First-principles data

| Formula | Case | Theory | Remark | Core-level S 2p3/2 binding-energy shift (relative to S bonded to 2 H in gaseous H2S) [eV] |
|---|---|---|---|---|
| hydroxylated monoclinic HfO2(-111) slab carrying 2.3 terminal OH groups, 2.3 bridging OH groups and 2.3 H2O molecules per square nanometer of surface | S atom (in SH; bonded to H, and to Hf of the surface; accepting 2 H bonds from O) of reacted H2S (split into SH (on Hf) and H (on O)), at a coverage of 0.76/nm² | HSE06 ΔSCF on r²SCAN+rVV10 geometries | not checked against measurements; other products may be lower | -3.86 |